DFT results

gaseous NbBr4⁺, singlet, cation of: niobium tetrabromide
functional: ωB97X-D3(BJ)
ZPE: 0.117 eV
lowest normal-mode frequency (harmonic): 79 cm⁻¹
harmonic wavenumber of the highest-frequency mode: 392 cm⁻¹

amorphous In-Ga-Zn oxide (In:Ga:Zn = 3:1:1), O vacancy holding one H (charge 0; as H on metal; the missing O was bonded to 2 In, 1 Ga and 1 Zn; nearest metals In at 2.0 Å, In at 2.1 Å, In at 2.5 Å, Zn at 2.6 Å and Ga at 3.2 Å)
functional: LAK on r2SCAN geometries
remark: not checked against measurements; a learned potential made the glass; this form is never the stable one in HSE06
standard deviation of the full EPR spectrum due to In, Ga and H hyperfine splittings: 280.1 mT
root-mean-square width of the entire electron spin resonance spectrum arising from indium, gallium and hydrogen hyperfine interactions (neglecting the nucleus that broadens it most): 129.6 mT
spin PR (fraction of the ~170-atom supercell): 0.053

m-phase ZrO$_{2}$ (P21/c) with a titanium content of 6.25% of all cations, coherent with the (111) plane of the polar phase at +3% biaxial strain, in its own most stable orientation, one SQS supercell (Zr$_{30}$Ti$_{2}$O$_{64}$)
functional: r2SCAN+rVV10
remark: not checked against measurements
theoretical band-gap energy (counting any defect levels): 3.55 eV

corundum (Al$_{2}$O$_{3}$), tungsten in an interstitial position, charge +1, spin 1/2, about Ci symmetry, nucleus: Al with 6 O at 1.83 to 2.01 Å, 2.86 Å from the atom with the most spin, mean of 2 alike
functional: PBEsol on HSE06 geometries
Voronoi atomic spin population ρ: 0.006 electrons

dangling bond on a germanium atom with two Ge and one O nearest neighbors, in the vicinity of the Al$_{2}$O$_{3}$/Ge(001) interface, 0.2 Å from the bottom Al$_{2}$O$_{3}$/Ge(001) interface (interface 2), on the Ge side
functional: hybrid DFT (HSE06)
remark: one site in one model; this method missed its lab check
73Ge isotropic hyperfine interaction at the main spin-bearing atom, charge state 0: -442.5 MHz

β-SiC, vacancy-hydrogen pair (Va$_{C}$–H$_{i}$), ground-state configuration in each charge state
functional: DFT (r2SCAN)
remark: not checked against measurements
algebraically smallest eigenvalue of P$_{ij}$, the elastic dipole tensor, in the 0 charge state (positive if the crystal expands): -11.1 eV
median of the three elastic dipole tensor eigenvalues for the defect with charge 0 (positive when the crystal tends to expand): 7.1 eV
largest principal value of the elastic dipole tensor in charge state 0 (positive for lattice expansion): 10.5 eV

the aqueous cleavage of the Si-O bond of Si(OH)2F-OSiH3 (a cluster model of SiO2) by NH3, 3 further explicit waters, etchant at 1 mol/L, associative path
functional: ωB97M-V/SMD//B3LYP-D4
remark: this method missed its lab check; the change with temperature is unreliable
Gibbs free energy barrier at 80 °C (largest rise from the reactants or any preceding minimum): 106.4 kJ/mol
lg(k/s⁻¹) per bond from Eyring theory at 80 °C and c(etchant) = 1 mol/L: -2.9

beta-Ga$_{2}$O$_{3}$, vacancy-hydrogen pair (Va$_{Ga}$–H$_{i}$), ground-state configuration in each charge state
functional: hybrid DFT (HSE06)
remark: the supercell may bias an open shell's anisotropy; not checked against measurements
min eig(P$_{ij}$), elastic dipole tensor, q = -1, E$_{F}$ − E$_{VBM}$ = 0 (positive for expansion): -11.6 eV
intermediate principal value of the force dipole tensor (elastic dipole, positive for dilation of the crystal) in the -1 charge state, E$_{F}$ at the valence band top: -4.0 eV
maximum eigenvalue of the elastic dipole tensor P$_{ij}$ for q = -1 and E$_{F}$ = E$_{VBM}$ (positive = expansive): 6.5 eV